Ti4NiCu (space group P4/mmm) was studied in MACE-MPA-0 (machine-learned potential), where its shear modulus (VRH average) equals 53.36 GPa, its aggregate Young's modulus Y (VRH) equals 142.8 GPa, its C11 equals 208.7 GPa, its C12 equals 95.73 GPa, its C13 equals 132.1 GPa and its C33 equals 187.9 GPa. Within PET-OMat-S (machine-learned potential), ScInAl2N4 (space group C2/m) is found to have a shear modulus (VRH average) of 132.1 GPa, an aggregate Young's modulus Y (VRH) of 324.6 GPa, a Hill-averaged Poisson ratio of 0.228, a v_L (polycrystal) of 8.314 km/s, a transverse sound velocity v_t of the polycrystalline aggregate of 4.933 km/s and an elastic-constant Debye temperature T_D of 747.2 K. Within MACE-MPA-0 (machine-learned potential), Ti4Mo (space group P2_1/m) is found to have a shear modulus (VRH average) of 13.89 GPa, an aggregate Young's modulus Y (VRH) of 39.85 GPa, a Hill-averaged Poisson ratio of 0.435, a v_L (polycrystal) of 4.564 km/s, a transverse sound velocity v_t of the polycrystalline aggregate of 1.552 km/s and an elastic-constant Debye temperature T_D of 206.2 K. Measurements on Ti0.8Mo0.2 (alloy, bcc (β), Im-3m) find a Debye temperature of 305 K (calorimetric, low-temperature specific heat). Within PET-OMat-S (machine-learned potential), Ti4Ru (space group R-3m) is found to have a shear modulus (VRH average) of 55.23 GPa, an aggregate Young's modulus Y (VRH) of 145.3 GPa, a C11 of 208.5 GPa, a C12 of 99.10 GPa, a C13 of 85.94 GPa and a C33 of 225.4 GPa.